Calculated properties

- ordered AlP0.8Sb0.2 (I-4, no. 82), (100)-oriented surface, 13.3 Å film: DFT-PBEsol E_vac − E_CBM 4.55 eV
- ordered Hf0.75Zr0.25C (P4/mmm, no. 123), (110)-oriented surface, 11.6 Å film: r2SCAN+rVV10+SOC electronic DOS in a window of about ±0.2 eV centered on the Fermi energy 0.156 states/eV per atom
- Sr3V2O8 (R-3m), Te substituting for V, 1 in 4: DFT-HSE06 energy of substitution 8.03 eV
- Sc2TiRu3Si3 (Amm2, no. 38), (010)-oriented surface, 5.8 Å film: DFT-HSE06 (remark: doubtful: it includes the strain energy of another functional's geometry) surface energy σ 2.42 J m⁻²
- YSc2S3 (P-3m1, no. 164): DFT-HSE06 electronic DOS in a window of about ±0.4 eV centered on the Fermi energy 0.434 states/eV per atom
- Si2CGe (C2/m, no. 12), (010)-oriented surface, 8.8 Å film: DFT-r2SCAN vacuum work function 4.59 eV
- Hf5VC2N4 (P3m1), neutral N vacancy (site 3 of 4), 48-atom cell, from the pure elements: r2SCAN+D3(BJ)-ATM (remark: doubtful: it includes the strain energy of another functional's geometry) E_f 3.51 eV
- Hf2Zr3CrN6 (P-3m1, no. 164): DFT-HSE06 electronic DOS in a window of about ±0.4 eV centered on the Fermi energy 0.263 states/eV per atom, spin polarization near the Fermi level -5.02 %, highest spin moment of any atom 2.466 μB